* NaCs₃HBr₅ [P6₃/m]: the Bethe-Salpeter equation (on r²SCAN's bands) S1 exciton binding energy (BSE) 0.816 eV, energy of the first bright exciton relative to the lowest singlet exciton 0.000 meV, energy difference ΔE between the first non-dark singlet state and the lowest singlet state 0.000 meV, total oscillator strength of the first bright excitonic transition 3.58 per nm³, oscillator strength f of the lowest-energy bright exciton, maximized over light polarization 10.7 per nm³, singlet–triplet energy gap ΔEST 871.5 meV
* Ca4Pd7Ge6 [Im-3m]: PBEsol, quasi-harmonic to first order direction-averaged linear CTE at 300 K from PBEsol 17.5 ×10⁻⁶ K⁻¹, mean linear CTE (300–1000 K, PBEsol) 18.2 ×10⁻⁶ K⁻¹, mode-averaged Grüneisen parameter at 300 K calculated with the PBEsol functional 2.09, αV BT (300 K, PBEsol) 4.67 MPa/K
* KIrH4 [P4/mmm]: DFT-r2SCAN formation energy -0.17 eV atom⁻¹
* MoAgO₃ [Pm-3m], wavelength: 633, thickness: 200: PBEsol, from the optical spectrum Drude plasma frequency 4.92 eV
* LiMgAlSe3 [Cm]: a calculation of effective masses (r²SCAN on HSE06's structure, without spin-orbit coupling) average hole effective mass (r2SCAN) 1.09 m0, electron effective mass for density of states calculations 0.30 m0, smallest principal value of the conduction-band effective mass tensor 0.18 m0, largest principal value of the conduction-band effective mass tensor 0.50 m0, energy separation to the next conduction band at the CBM 1.32 eV, density of states effective mass of holes mdh 2.09 m0
* TaCsO₃ [R3m]: DFT-r2SCAN formation energy -2.65 eV atom⁻¹
* TlNa₃F₆ [P-31c]: DFT-r2SCAN net spin moment 0.00 Bohr magnetons per atom
* NaSbSe₂ [R-3m]: G0W0@r²SCAN (with r²SCAN's spin-orbit coupling added) calculated minimum direct band gap (G0W0+SOC) 1.43 eV, calculated Eg,dir − Eg (G0W0+SOC) 0.25 eV
* SeIBr [Cm], gap: HSE06, wavelength: 589, thickness: 500: r²SCAN with independent particles and HSE06's gap, at long wavelengths zero-frequency IPA refractive index n(0) 2.98, long-wavelength birefringence in the independent-particle approximation 1.683
* Lu₂B [P-3m1]: DFT-r2SCAN formation energy -0.32 eV atom⁻¹
* SnZn₃Cu₂Pd₂ [Fmmm]: DFT-PBEsol theoretical density 9.59 g/cm3, total DOS at the Fermi energy 0.28 per eV per atom
* MgLaGeH [P-6m2]: DFT-HSE06 calculated minimum direct energy gap 0.86 eV, theoretical density 5.23 g/cm3, formation energy ΔEcp relative to the most competing phases 11 meV atom⁻¹